{"formula": "OsSbSe", "sg": "P21/c", "xc": "HSE06 hybrid DFT", "computed band gap [eV]": 1.85}
{"formula": "CuInAl", "sg": "No. 38", "case": "+0.5% uniaxial strain along [100]", "xc": "CHGNet 0.3.0 (machine-learned potential)", "remark": "doubtful: it relaxed to a cell whose proportions differ from the given one's by over 8%", "cell volume per atom [Å3/atom]": 17.6}
{"formula": "vacancy-ordered double perovskite Rb2SnBr6", "case": "+0.5% biaxial strain in the (110) plane", "xc": "HSE06@PBE", "computed band gap [eV]": 2.32}
{"formula": "GaTaC2", "sg": "R3m", "xc": "r2SCAN+rVV10", "cell volume per atom [Å3/atom]": 13.4}
{"formula": "NiCu5", "sg": "No. 12", "case": "+2% biaxial strain in the (001) plane, other dimensions held", "xc": "r2SCAN meta-GGA", "DOS within ~0.2 eV of E_F [states/eV per atom]": 0.407, "energy relative to the unstrained structure [meV per atom]": 10.18, "mean in-plane stress σ_∥ (positive = tensile) [GPa]": 7.271}
{"formula": "Fe2BiAsO6", "sg": "No. 146", "case": "+3% biaxial strain in the (0001) plane", "xc": "GGA-PBEsol", "cell volume per atom [Å3/atom]": 12.2}
{"formula": "NbWCr2N2", "sg": "No. 129", "case": "+0.75% biaxial strain in the (100) plane", "xc": "GGA-PBEsol", "DOS within ~0.4 eV of E_F [states/eV per atom]": 0.435, "energy relative to the unstrained structure [meV per atom]": 2.139, "mean in-plane stress σ_∥ (positive = tensile) [GPa]": 4.031}
{"formula": "Sc2Ge2Te5", "sg": "No. 164", "case": "+2% biaxial strain in the (0001) plane, other dimensions held", "xc": "rev-vdW-DF2", "mean distance to the closest neighbouring atom [Å]": 2.941, "shortest bond length from Ge to its first coordination sphere [Å]": 2.992, "d_max from Ge to its first coordination shell [Å]": 3.024}